Computed values

* Si, pair made of a N substitutional and a Sn substitutional, charge 0, spin 1/2, about C3v symmetry, nucleus: Si with 3 Si at 2.33 to 2.34 Å and 1 Sn at 2.54 Å, 2.54 Å from the atom with the most spin, mean of 3 alike: DD-PBE0 on HSE06 geometries N↑ − N↓ in the atom's Voronoi cell 0.041 electrons
* monoclinic HfO2 (P21/c, #14), Co dopant on a Hf site, charge 0, spin 5/2, about C1 symmetry, nucleus: Hf with 7 O at 2.04 to 2.24 Å, 3.78 Å from the atom with the most spin: HSE06 (remark: a lower, rearranged state exists) N↑ − N↓ in the atom's Voronoi cell 0.009 electrons, site-projected net spin of s character (PAW sphere) 0.001 electrons, PAW-sphere p spin population of the atom 0.001 electrons, d-orbital spin population in the atom's PAW sphere 0.006 electrons
* 4H-SiC (P63mc), interstitial Fe, 4H polytype, charge 0, spin 1, about C3v symmetry, nucleus: Fe with 4 C at 1.83 to 2.05 Å and 6 Si at 2.21 to 2.33 Å, part of the defect and with the most spin: DD-PBE0 on HSE06 geometries N↑ − N↓ in the atom's Voronoi cell 1.555 electrons